DFT results

hybrid DFT (HSE06) run on RhCu5 (P4/mmm), (110) surface, 7.3 Å film (remark: doubtful) finished: D(E) averaged from about 0.2 eV below to about 0.2 eV above E_F = 0.366 states/eV per atom
DFT (PBEsol) run on YTiGe (I4/mmm), (100) face, film thickness 4.0 Å finished: D(E) averaged from about 0.2 eV below to about 0.2 eV above E_F = 1.108 states/eV per atom, spin polarisation near the Fermi level = 5.14 %, maximum local spin moment = 0.840 μ_B
hybrid DFT (HSE06) run on YFe4Sn6, (001) film, about 9 Å thick (on the ordered crystal's own axes), with Ge for the outermost Sn finished: D(E) averaged from about 0.2 eV below to about 0.2 eV above E_F = 0.255 states/eV per atom, spin polarisation near the Fermi level = 14.51 %, maximum local spin moment = 2.800 μ_B
DFT (r2SCAN) run on trigonal BaSi2 (P-3m1), (11-20) surface, 10.1 Å film finished: D(E) averaged from about 0.2 eV below to about 0.2 eV above E_F = 0.270 states/eV per atom
DFT (r2SCAN) run on Sc3RhAl3Sn2 (P-62m), (10-10) surface, 18.0 Å film finished: D(E) averaged from about 0.2 eV below to about 0.2 eV above E_F = 0.377 states/eV per atom
HSEsol run on Ti2Ag (I4/mmm) finished: D(E) averaged from about 0.2 eV below to about 0.2 eV above E_F = 0.379 states/eV per atom, average electron speed at the Fermi level = 5.369 10⁵ m/s
DFT (r2SCAN) run on ScAu2Si (Cmcm), (001) face, film thickness 10.4 Å finished: D(E) averaged from about 0.2 eV below to about 0.2 eV above E_F = 0.508 states/eV per atom
hybrid DFT (HSE06) run on Ti8AlSb2 (C2/m), (110) face, film thickness 11.8 Å finished: D(E) averaged from about 0.2 eV below to about 0.2 eV above E_F = 0.671 states/eV per atom
HISS run on AuAg3In8 (Pm-3m), (111) face, film thickness 11.4 Å (remark: doubtful) finished: D(E) averaged from about 0.2 eV below to about 0.2 eV above E_F = 0.230 states/eV per atom
r²SCAN+SOC run on TaMo (P4mm) finished: D(E) averaged from about 0.2 eV below to about 0.2 eV above E_F = 0.671 states/eV per atom
DFT (LDA) run on PtNi2Ga (I-4m2), (100) face, film thickness 7.5 Å finished: D(E) averaged from about 0.2 eV below to about 0.2 eV above E_F = 1.287 states/eV per atom
r²SCAN+SOC run on Pt2PdB (Cmcm) finished: D(E) averaged from about 0.2 eV below to about 0.2 eV above E_F = 0.437 states/eV per atom
HISS run on Ba2Mg6In (C2/m) (remark: doubtful) finished: D(E) averaged from about 0.2 eV below to about 0.2 eV above E_F = 0.449 states/eV per atom
vdW-DF3-opt1 run on Ti4SiC2As (P-6m2) finished: D(E) averaged from about 0.2 eV below to about 0.2 eV above E_F = 0.455 states/eV per atom
HSEsol run on Mg8La (I4/mmm), (110) face, film thickness 13.6 Å finished: D(E) averaged from about 0.2 eV below to about 0.2 eV above E_F = 0.523 states/eV per atom
DFT (PBEsol) run on Ca2YAg (P4mm), (110) surface, 7.7 Å film (remark: doubtful) finished: D(E) averaged from about 0.2 eV below to about 0.2 eV above E_F = 1.229 states/eV per atom
hybrid DFT (HSE06) run on PuRh3 (Pm-3m) finished: D(E) averaged from about 0.2 eV below to about 0.2 eV above E_F = 1.633 states/eV per atom, average electron speed at the Fermi level = 3.007 10⁵ m/s
DFT (PBEsol) run on Fe3Ni5 (R3m), (11-20) face, film thickness 3.7 Å finished: D(E) averaged from about 0.2 eV below to about 0.2 eV above E_F = 1.340 states/eV per atom, spin polarisation near the Fermi level = -68.02 %, maximum local spin moment = 2.969 μ_B
DFT (r2SCAN) run on RhPt3In (Cmcm), (001) surface, 5.9 Å film (remark: doubtful) finished: D(E) averaged from about 0.2 eV below to about 0.2 eV above E_F = 1.123 states/eV per atom
vdW-DF-cx run on Ba3Pd2Ga2 (Immm), (100) surface, 8.7 Å film finished: D(E) averaged from about 0.2 eV below to about 0.2 eV above E_F = 0.693 states/eV per atom
hybrid DFT (HSE06) run on La2AuGe (P4/mmm), (110) face, film thickness 5.1 Å finished: D(E) averaged from about 0.2 eV below to about 0.2 eV above E_F = 0.795 states/eV per atom
DFT (PBEsol) run on Ti3Ru4Al (I4/mmm), (100) face, film thickness 10.7 Å finished: D(E) averaged from about 0.2 eV below to about 0.2 eV above E_F = 0.608 states/eV per atom
hybrid DFT (HSE06) run on MgMnAu2, (110) film, about 9 Å thick, with Al for the outermost Mg finished: D(E) averaged from about 0.2 eV below to about 0.2 eV above E_F = 0.281 states/eV per atom, spin polarisation near the Fermi level = -13.18 %, maximum local spin moment = 4.609 μ_B
DFT (r2SCAN) run on LiMoOsAl (F-43m), (110) surface, 6.4 Å film finished: D(E) averaged from about 0.2 eV below to about 0.2 eV above E_F = 0.831 states/eV per atom